DFT results

Q: What does HSE06 hybrid DFT give for the arsenic interstitial in tetragonal rutile SnO2 (remark: a lower state may be missing; this method missed its lab check)?
A: The highest stable charge state is 5 e and the lowest stable net charge is 0.00 e.

Task: estimate the LAK on r2SCAN geometries result for a Ga atom (bonded to 4 O; 3.01 Å from the defect) at an O vacancy (charge +2; the missing O was bonded to 1 In and 2 Ga; nearest metals In at 2.0 Å, Ga at 2.7 Å, Ga at 3.0 Å, Ga at 3.2 Å and Ga at 3.7 Å) in reduced-density amorphous InGaZnO4 (ρ = 4.75 g cm⁻³) (remark: such values missed their lab check; a learned potential made the glass; includes a lasting rearrangement of the glass).
Answer: ⁷¹Ga NMR quadrupolar coupling parameter C_Q 27.8 MHz

Q: What does r2SCAN on HSE06 geometries give for a vacancy on the aluminum sublattice in theta-Al2O3 (charge 0, spin 3/2, on the Al site with 4 O at a mean 1.77 Å, about C2 symmetry, nucleus: O with 4 Al at 1.81 to 2.03 Å, 2.63 Å from the atom with the most spin, mean of 4 alike) (remark: the ground state is unsure)?
A: The electric quadrupole interaction constant eQV_zz/h of O-17 is -0.93 MHz and the N↑ − N↓ in the atom's Voronoi cell is 0.034 electrons.

Task: estimate the RPBE//r2SCAN+rVV10 result for the reaction O-H* + Ir(acac)3 → O-Ir(acac)2* + Hacac (first ligand exchange) on hydroxylated (-111) surface of monoclinic HfO2, bearing 2.3 terminal and 2.3 bridging OH groups per square nanometre (1.31 nm² cell) (remark: r2SCAN+rVV10 missed its lab check on barriers).
Answer: ΔE‡_overall, largest rise from any state to a subsequent one, desorption step included 2.63 eV

Task: estimate the r2SCAN+rVV10//rev-vdW-DF2 result for the reaction TiBr4(g) + 4/3 Si3H8(g) → TiSi2(s) + 2 SiBr2(g) + 16/3 H2(g) (remark: this method missed its lab check, putting depositions too far uphill).
Answer: electronic energy of reaction 3.00 eV, Gibbs free energy of reaction at 200 °C and 1 bar partial pressure of each gas 0.05 eV, Gibbs free energy of reaction at 300 °C and 1 bar partial pressure of each gas -0.50 eV and Gibbs free energy of reaction at 400 °C and 1 bar partial pressure of each gas -1.05 eV

Task: estimate the B3LYP-D4/C-PCM result for the second transition state (TS2) on the pathway in which HF2⁻ attacks Si(OH)F2-OSiH3 (a cluster representing SiO2) in water and breaks its Si–O bond (2 further explicit waters, etchant at 1 mol/L, associative path; at this point: Si-F forms and 3 H transfers).
Answer: Si–O distance to the leaving group 1.701 angstrom, modulus of the imaginary frequency ω_i 219 1/cm, length of the partially formed Si-F bond 2.146 angstrom and ∠(incoming group···central atom–leaving group) 176 degrees

Task: estimate the RPBE//r2SCAN+rVV10 result for Cl-adsorbed Mo(100) (θ = 7.6 Cl/nm², initially adsorbate-free surface) (0.79 nm² cell) (remark: r2SCAN+rVV10 missed its lab check on level shifts; r2SCAN+rVV10's magnetism here may be an artefact).
Answer: φ 5.04 eV and change in work function from the unmodified surface 1.13 eV

Q: What does RPBE+D4 give for S substituting for Si at the coincidence interface of C54 TiSi2(001) with two sheets of graphene (one solute atom per 0.59 nm², matched at 1:4 surface cells, rotated by 0.1°, graphene strained by -2.8% and -3.4%, with a the shortest axis and c the longest) (remark: not checked against measurements; an idealized interface, with no sites tried inside the graphene)?
A: The E_seg at the most stable segregation site, relative to a substitutional site in bulk TiSi2 (negative if bound) is -1.38 eV.

Q: What does harmonic transition-state theory on r2SCAN+rVV10//rev-vdW-DF2 give for the elementary step BHOC(CF3)(CHC(CF3)(O))* → BOC(CF3)(CHC(CF3)(O))* + H* over the Ir(111) slab (remark: the same calculation in rev-vdW-DF2 missed its lab check on barriers; the barrier may be too low, as DFT didn't follow the whole path)?
A: The base-10 logarithm of the forward reaction rate constant in s⁻¹ at 200 °C is 12.7, the base-10 logarithm of the forward reaction rate constant in s⁻¹ at 300 °C is 12.6, the base-10 logarithm of the forward reaction rate constant in s⁻¹ at 400 °C is 12.6 and the log10(k_rev/s⁻¹) at 300 °C, per site at unit coverages is 5.7.

Task: estimate the rev-vdW-DF2 result for the band of the antisymmetric Si-Cl stretch of Cl bonded to Si (one mode per cell) at the reacting site after the step SiCl2(g) → SiCl2* (at the two atoms of one dimer (bare Ge and bare Ge)) on H/Si(001)-(2×1) (fully covered apart from the reacting sites) (2.4 nm² cell) (remark: the product may have lower forms).
Answer: average length of the bonds undergoing the stretching vibration 2.069 angstrom

Q: What does r2SCAN meta-GGA give for an O atom (bonded to 2 In and 2 Zn; 3.79 Å from the defect) at interstitial H (charge -1; as a hydroxyl; nearest metals Zn at 2.4 Å, Zn at 2.5 Å, In at 2.7 Å, Zn at 2.9 Å and Zn at 3.3 Å) in amorphous indium gallium zinc oxide with an atomic ratio of In:Ga:Zn = 5:1:6 (remark: such values missed their lab check; a learned potential made the glass; it may ionize in a larger cell; metals trap two of the electrons, and in HSE06 such forms are almost never as stable as charge +1)?
A: The C_Q (e²qQ/h) of ¹⁷O is -1.49 MHz and the electric field gradient asymmetry parameter is 0.60.

Q: What does CCSD(T)//PBE0-D3(BJ) give for the gas-phase reaction ReCl → Re + Cl (remark: a ground state's spin is unsure)?
A: The reaction enthalpy for bond cleavage at 298 K is 284.9 kJ mol⁻¹.